Simulation summary

compound & system & method & remark & result \\
\hline
amorphous HfO₂ with 6.7 OH/nm² & Hf(NO3)4 adsorbed on a full inhibitor layer of bis(dimethylamino)dimethylsilane (bound by SiMe2(NMe2)2 + H* → SiC4H12N* + C2H7N; 1.7 per nm²), 1.19 nm² supercell, gas pressure 10 Pa & transition-state theory on optB88-vdW//r²SCAN+rVV10 & not checked against measurements; one patch of a glass that a learned potential made; with estimated vibrations & log10 θeq of the intact molecule at 250 °C, neglecting reactions -7.0 \\
amorphous SiO₂ at an OH density of 4.1 per nm² on which Ru(cymene)(chd) has bound as O-Ru(cymene)(chd·H)* by taking H from a surface O-H* & reaction Ru(cymene)(chd·H)* + H2 → Ru(chd·H)(H2)* + cymene (with further changes of bonds), 1.45 nm² supercell, gas pressure 10 Pa & transition-state theory on r²SCAN+rVV10 & not checked against measurements; a lower path may exist; one patch of a glass that a learned potential made; the precursor's own reaction is doubtful; the saddle covers only part of the step; the slab has a lower form; with estimated vibrations & Arrhenius parameter Ea for the rate constant from the adsorbed state at 250 °C 1.30 eV; log10 of the frequency factor for reaction of the adsorbed molecule in s⁻¹ at 250 °C 11.6; log10[k(250 °C)/s⁻¹] for the adsorbed precursor state reacting -0.9; log10 of the reactive uptake coefficient at 250 °C -12.5 \\
Cu(110) (clean surface) & MoCl5 adsorbed on a full inhibitor layer of butanethiol (bound by BuSH → C4H9S* + ½ H2; 5.6 per nm²), less one molecule per cell,, 1.08 nm² of surface per supercell & transition-state theory on r²SCAN+rVV10 & not checked against measurements; it binds more strongly between the inhibitors; the adsorbed precursor is ionized, so this holds only at about one per cell; with estimated vibrations & activation energy for molecular desorption from the Arrhenius equation at 400 °C 1.47 eV; log10 of the attempt frequency for molecular desorption in s⁻¹ at 400 °C 16.8; common logarithm of k_des in s⁻¹ for the molecularly adsorbed species leaving intact at 250 °C 2.6; common logarithm of k_des in s⁻¹ for the molecularly adsorbed species leaving intact at 400 °C 5.8; common logarithm of k_des in s⁻¹ for the molecularly adsorbed species leaving intact at 550 °C 7.8 \\
W(110) (clean surface) & MoCl5 adsorbed on a full inhibitor layer of benzoic acid (bound by PhCOOH → C7H5O2* + ½ H2; 2.0 per nm²), 1.48 nm² of surface per supercell & transition-state theory on rev-vdW-DF2//r²SCAN+rVV10 & not checked against measurements; the inhibitors move aside, over an unknown barrier; with estimated vibrations & activation energy for molecular desorption from the Arrhenius equation at 400 °C 1.28 eV; common logarithm of k_des in s⁻¹ for the molecularly adsorbed species leaving intact at 250 °C 5.3; common logarithm of k_des in s⁻¹ for the molecularly adsorbed species leaving intact at 400 °C 8.1; common logarithm of k_des in s⁻¹ for the molecularly adsorbed species leaving intact at 550 °C 9.8 \\